First-principles data

Q: What does PET-MAD, anharmonic (SCPH), on a structure that the potential relaxed and DFT didn't give for rhombohedral Ag$_4$BaGe$_2$ (space group R$\bar{3}$m, rhombohedral) (temperature: 300)?
A: The lowest static frequency in the superlattice at 300 K by SCPH in a learned potential is 17 cm⁻¹, the static frequency of the softest mode that doubles the cell at 300 K by SCPH in a learned potential is 17 cm⁻¹, the anharmonicity σ, with zero-point motion, at 300 K by SCPH in a learned potential is 0.34, the vibrational free energy at 300 K by SCPH in a learned potential is -63.4 meV per atom, the temperature from which it is stable by SCPH in a learned potential is 0.0 K and the anharmonicity σ, without zero-point motion, at 300 K by SCPH in a learned potential is 0.34.

Q: What does PET-OMAD, anharmonic (SCPH), on a structure that the potential relaxed and DFT didn't give for Sc2N (space group R-3m) (temperature: 300)?
A: The lowest static frequency in the superlattice at 300 K by SCPH in a learned potential is 37 cm⁻¹, the static frequency of the softest mode that doubles the cell at 300 K by SCPH in a learned potential is 37 cm⁻¹, the anharmonicity σ, with zero-point motion, at 300 K by SCPH in a learned potential is 0.19, the vibrational free energy at 300 K by SCPH in a learned potential is 31.4 meV per atom, the temperature from which it is stable by SCPH in a learned potential is 0.0 K and the anharmonicity σ, without zero-point motion, at 300 K by SCPH in a learned potential is 0.17.

Task: estimate the PET-OMat, anharmonic (SCPH), on a structure that the potential relaxed and DFT didn't result for hexagonal Pt$_3$Y$_7$ (space group P6$_3$mc, hexagonal) (temperature: 300).
Answer: lowest static frequency in the superlattice at 300 K by SCPH in a learned potential 17 cm⁻¹, static frequency of the softest mode that doubles the cell at 300 K by SCPH in a learned potential 23 cm⁻¹, anharmonicity σ, with zero-point motion, at 300 K by SCPH in a learned potential 0.27, vibrational free energy at 300 K by SCPH in a learned potential -62.9 meV per atom, temperature from which it is stable by SCPH in a learned potential 0.0 K and anharmonicity σ, without zero-point motion, at 300 K by SCPH in a learned potential 0.26

Task: estimate the PET-MAD, anharmonic (SCPH), on a structure that the potential relaxed and DFT didn't result for Mg2In7 (space group P-31m) (temperature: 300).
Answer: lowest static frequency in the superlattice at 300 K by SCPH in a learned potential 13 cm⁻¹, static frequency of the softest mode that doubles the cell at 300 K by SCPH in a learned potential 13 cm⁻¹, anharmonicity σ, with zero-point motion, at 300 K by SCPH in a learned potential 0.41, vibrational free energy at 300 K by SCPH in a learned potential -76.1 meV per atom, temperature from which it is stable by SCPH in a learned potential 0.0 K and anharmonicity σ, without zero-point motion, at 300 K by SCPH in a learned potential 0.41

Task: estimate the PET-MAD, anharmonic (SCPH), on a structure that the potential relaxed and DFT didn't result for Ta2O2(Se2O5)(SeO3)2 (space group Pc) (temperature: 300).
Answer: lowest static frequency in the superlattice at 300 K by SCPH in a learned potential 6 cm⁻¹, static frequency of the softest mode that doubles the cell at 300 K by SCPH in a learned potential 6 cm⁻¹, static frequency of the lowest optical mode at Γ, if it's polar, at 300 K by SCPH in a learned potential 30 cm⁻¹, anharmonicity σ, with zero-point motion, at 300 K by SCPH in a learned potential 0.28, vibrational free energy at 300 K by SCPH in a learned potential 32.8 meV per atom and temperature from which it is stable by SCPH in a learned potential 290 K

Task: estimate the PET-MAD, anharmonic (SCPH), on a structure that the potential relaxed and DFT didn't result for chalcopyrite silver aluminum disulfide (temperature: 300).
Answer: lowest static frequency in the superlattice at 300 K by SCPH in a learned potential 30 cm⁻¹, static frequency of the softest mode that doubles the cell at 300 K by SCPH in a learned potential 34 cm⁻¹, static frequency of the lowest optical mode at Γ, if it's polar, at 300 K by SCPH in a learned potential 37 cm⁻¹, anharmonicity σ, with zero-point motion, at 300 K by SCPH in a learned potential 0.26, vibrational free energy at 300 K by SCPH in a learned potential -10.0 meV per atom and temperature from which it is stable by SCPH in a learned potential 0.0 K

Task: estimate the PET-MAD, anharmonic (SCPH), on a structure that the potential relaxed and DFT didn't result for tetragonal CuBaTeF (space group P4/nmm, tetragonal) (temperature: 300).
Answer: lowest static frequency in the superlattice at 300 K by SCPH in a learned potential 14 cm⁻¹, static frequency of the softest mode that doubles the cell at 300 K by SCPH in a learned potential 14 cm⁻¹, anharmonicity σ, with zero-point motion, at 300 K by SCPH in a learned potential 0.37, vibrational free energy at 300 K by SCPH in a learned potential -49.3 meV per atom, temperature from which it is stable by SCPH in a learned potential 0.0 K and anharmonicity σ, without zero-point motion, at 300 K by SCPH in a learned potential 0.37

Task: estimate the PET-OMAD, anharmonic (SCPH), on a structure that the potential relaxed and DFT didn't result for wolframite indium orthotantalate (space group P2/c, monoclinic) (temperature: 300).
Answer: lowest static frequency in the superlattice at 300 K by SCPH in a learned potential 61 cm⁻¹, static frequency of the softest mode that doubles the cell at 300 K by SCPH in a learned potential 63 cm⁻¹, anharmonicity σ, with zero-point motion, at 300 K by SCPH in a learned potential 0.21, vibrational free energy at 300 K by SCPH in a learned potential 38.1 meV per atom, temperature from which it is stable by SCPH in a learned potential 0.0 K and anharmonicity σ, without zero-point motion, at 300 K by SCPH in a learned potential 0.19

Q: What does PET-MAD, anharmonic (SCPH), on a structure that the potential relaxed and DFT didn't give for cubic Co$_7$Ti$_4$Si$_6$ (space group Im$\bar{3}$m, cubic) (temperature: 300)?
A: The lowest static frequency in the superlattice at 300 K by SCPH in a learned potential is 72 cm⁻¹, the static frequency of the softest mode that doubles the cell at 300 K by SCPH in a learned potential is 81 cm⁻¹, the anharmonicity σ, with zero-point motion, at 300 K by SCPH in a learned potential is 0.17, the vibrational free energy at 300 K by SCPH in a learned potential is 17.8 meV per atom, the temperature from which it is stable by SCPH in a learned potential is 0.0 K and the anharmonicity σ, without zero-point motion, at 300 K by SCPH in a learned potential is 0.16.